DFT results

With r2SCAN, we obtain for the recoil ejection of SiBr from the surface of H/Si(111) (initially one H atop each surface Si) with 0.9 × 10¹⁴ cm⁻² of the H replaced by Br (kick along the outward normal to the group SiBr as a whole, which has 3 Si-Si bonds to the surface and whose Si lies 2.26 Å below the highest atom, 1.15 nm² cell at 0 K) (remark: Bader's method divides the host's own bonds unreliably) a Bader charge of the kicked Si (before the kick) of 0.43 e and a mean Bader charge of the Si bonded to it (before the kick) of 0.03 e.